compound & system & functional & remark & ΔBE(Ga 2p3/2) vs. the substrate peak [eV] \\
\hline
amorphous InGaZnO4 with 6.9 OH per nm² & Ga atom (in CH4GaO; bonded to C and O, and to 2 O of the surface) of the adsorbed product of the step O-GaMe2* + H2O → O-GaMe(OH)* + CH4 (earlier: GaMe3 binds at O-H and loses Me as CH4), coverage 0.86 per nm² & PBEsol ΔSCF on r²SCAN+rVV10 geometries & its lab check passed, but had no case like this; one small patch, and a learned potential made the glass; the surface is metastable, as it has a lower form; the product may have lower forms & 0.78 \\